{"formula": "ScNbRu2", "sg": "Pmma, No. 51", "xc": "DFT-r2SCAN", "mean imaginary dielectric constant ε₂ due to interband transitions at wavelengths of 800 to 2500 nm": 30}
{"formula": "SrPd9Sb2", "sg": "I4_1/amd, No. 141", "xc": "DFT-r2SCAN", "mean imaginary dielectric constant ε₂ due to interband transitions at wavelengths of 800 to 2500 nm": 41}
{"formula": "HfPS", "sg": "Immm", "xc": "DFT-r2SCAN", "mean imaginary dielectric constant ε₂ due to interband transitions at wavelengths of 800 to 2500 nm": 7.3}
{"formula": "CuTa2Se5", "sg": "Cmcm", "xc": "r2SCAN+rVV10", "mean imaginary dielectric constant ε₂ due to interband transitions at wavelengths of 800 to 2500 nm": 5.7}